Simulation summary

We ran LAK on r²SCAN geometries on an O atom (bonded to 1 In, 1 Ga and 2 Zn at 1.86 to 2.26 Å) in amorphous InGaZnO4 (defect-free, melt-quenched sample 3) (remark: such values missed their lab check; a learned potential made the glass) and found that its ¹⁷O quadrupolar coupling constant C_Q is -2.55 MHz.